Calculations on ScTiNi2H6 (Amm2) with r²SCAN yield a mean Bader basin volume (Sc) of 9.6 Å³, a mean Bader basin volume (Ti) of 9.2 Å³, a mean Bader basin volume (Ni) of 12.2 Å³ and a mean Bader basin volume (H) of 4.9 Å³.
With r²SCAN, we obtain for orthorhombic Zn4PdSr (Pmma, no. 51) a mean Bader basin volume (Sr) of 20.7 Å³, a mean Bader basin volume (Pd) of 21.6 Å³ and a mean Bader basin volume (Zn) of 18.9 Å³.
With r²SCAN, we obtain for Ag6PbCl8 (R-3) a mean Bader basin volume (Ag) of 20.6 Å³, a mean Bader basin volume (Pb) of 24.5 Å³ and a mean Bader basin volume (Cl) of 26.4 Å³.
Calculations on CaScBi (P4/nmm) with r²SCAN+rVV10 yield a mean Bader basin volume (Ca) of 15.9 Å³, a mean Bader basin volume (Sc) of 18.9 Å³ and a mean Bader basin volume (Bi) of 50.3 Å³.
With r²SCAN+U, we obtain for triclinic Mn8O10Cl3 (P1, no. 1) a mean Bader basin volume (Mn) of 9.0 Å³, a mean Bader basin volume (O) of 12.8 Å³ and a mean Bader basin volume (Cl) of 27.7 Å³.
Calculations on tetragonal Al5Rh4Co (P4/mmm, no. 123) with r²SCAN yield a mean Bader basin volume (Co) of 17.9 Å³, a mean Bader basin volume (Rh) of 21.3 Å³ and a mean Bader basin volume (Al) of 5.1 Å³.
Calculations on triclinic C6H12FeN8O8 (P-1, no. 2) with r²SCAN+rVV10 yield a mean Bader basin volume (Fe) of 7.7 Å³, a mean Bader basin volume (C) of 8.9 Å³, a mean Bader basin volume (O) of 16.4 Å³, a mean Bader basin volume (N) of 12.3 Å³ and a mean Bader basin volume (H) of 2.9 Å³.
With r²SCAN+rVV10, we obtain for triclinic C16H15NO3S (P-1, no. 2) a mean Bader basin volume (C) of 10.6 Å³, a mean Bader basin volume (H) of 6.0 Å³, a mean Bader basin volume (O) of 17.5 Å³, a mean Bader basin volume (N) of 11.4 Å³ and a mean Bader basin volume (S) of 5.8 Å³.
Calculations on EuP5O14 (P21/c) with r²SCAN yield a mean Bader basin volume (Eu) of 14.8 Å³, a mean Bader basin volume (P) of 2.9 Å³ and a mean Bader basin volume (O) of 15.9 Å³.
With r²SCAN, we obtain for monoclinic Cu4Mg7Ca3 (C2/m, no. 12) a mean Bader basin volume (Ca) of 15.7 Å³, a mean Bader basin volume (Mg) of 12.2 Å³ and a mean Bader basin volume (Cu) of 43.4 Å³.
Calculations on monoclinic NbNaO2F2 (P21/c, no. 14) with r²SCAN yield a mean Bader basin volume (Na) of 8.5 Å³, a mean Bader basin volume (Nb) of 9.0 Å³, a mean Bader basin volume (O) of 15.3 Å³ and a mean Bader basin volume (F) of 15.7 Å³.
Calculations on tetragonal CoGdSrO4 (I4mm, no. 107) with r²SCAN+U yield a mean Bader basin volume (Sr) of 15.1 Å³, a mean Bader basin volume (Gd) of 14.6 Å³, a mean Bader basin volume (Co) of 7.0 Å³ and a mean Bader basin volume (O) of 12.1 Å³.